Computed values

crystal; space group; method; remark; mixing energy relative to CsPbF3 and CsPbCl3 in the Amm2 structure [meV atom⁻¹]
Cl2CsFPb; Cmmm, no. 65; DFT-r2SCAN; doubtful: it includes the strain energy of another functional's geometry; 10.91